Simulation summary

1T-Lu2CCl2 (space group P-3m1) was studied in r²SCAN+rVV10, where its hole mass in the heaviest direction equals 44.75 mₑ, its holes' distance to the next band at their edge equals 0.00 eV, its electrons' least distance to the next band, among the states near their edge equals 3.58 eV, its holes' least distance to the next band, among the states near their edge equals 0.00 eV and its mean hole mass within the layers equals 1.67 mₑ.

Within r²SCAN, Ag2BrCl (space group P4/mmm) is found to have a static dielectric constant of 13.0.

Within r²SCAN+rVV10, InBiBr6 (space group R-3) is found to have a formation energy of -0.86 eV per atom.

Within r²SCAN, AlNaSe2 (space group I-42d) is found to have a formation energy of -1.23 eV per atom.

Within r²SCAN, zirconium monochloride (space group R-3m) is found to have a width of the hyperbolic range of photon energy of 0.00 eV, a chroma C* of 7, a lightness L* of 65, a redness a* of 0.00, a yellowness b* of -7 and a share of sunlight that a flat surface absorbs of 65 %.

LaSn2 (space group Cmmm) was studied in r²SCAN, where its resistivity at 300 K equals 37.6 μΩ cm.

Within PBEsol, AcIF2 (space group R-3m) (window: 120 400) is found to have a strongest Raman line between 120 and 400 cm⁻¹ of 135 cm⁻¹, a scattering efficiency of the strongest Raman line between 120 and 400 cm⁻¹ of 159.4 10⁻⁹ per cm and steradian, a scattering efficiency of all the Raman lines between 120 and 400 cm⁻¹, longitudinal ones aside of 226.1 10⁻⁹ per cm and steradian, a share of the strongest Raman line between 120 and 400 cm⁻¹ in the area of all above 50 cm⁻¹, longitudinal ones aside of 34 % and a highest vibration at Γ, without the longitudinal shift of 328 cm⁻¹.

AgMoO6As (space group Pna21) was studied in r²SCAN, where its net magnetic moment equals 0.00 μB per atom.

Ta2LaLi2O7 (space group I4/mmm) was studied in r²SCAN, where its spin polarisation of the current, negative for the minority spin equals 0.0 %, its lowest plasma frequency of any direction equals 0.13 eV, its highest plasma frequency of any direction equals 3.18 eV, its resistivity times mean free path equals 39.5 10⁻¹⁶ Ω m², its resistivity times mean free path, along the best axis equals 26.3 10⁻¹⁶ Ω m² and its root-mean-square Fermi velocity equals 5.39 10⁵ m/s.

InPd5Br (space group P4/mmm) was studied in PBEsol, where its net magnetic moment equals 0.00 μB per atom.

Within r²SCAN, PtSrC3 (space group P6/mmm) is found to have a volume of 15.1 Å³ per atom.

Within r²SCAN+D4, HgCuSeCl (space group Pbam) is found to have a holes' least distance to the next band, among the states near their edge of 0.00 eV, a hole mass in the lightest direction of 0.36 mₑ, a hole mass in the heaviest direction of 10.3 mₑ and a holes' distance to the next band at their edge of 0.09 eV.

Within r²SCAN, AlLi2Si3 (space group P-4m2) is found to have a density of 2.07 g/cm³, an energy above competing phases of 154 meV/atom, a cohesive energy of 3.50 eV/atom and a states at Fermi level of 0.22 per eV per atom.

Within r²SCAN, SnSr4Te5 (space group Imm2) is found to have a net magnetic moment of 0.00 μB per atom.

Within G0W0 with spin-orbit coupling, RbCl3 (space group Pnnm) is found to have a computed band gap of 5.59 eV.

HgLi2Se2 (space group C2/m) was studied in r²SCAN+rVV10, where its density equals 5.58 g/cm³, its energy above competing phases equals 39 meV/atom and its cohesive energy equals 2.79 eV/atom.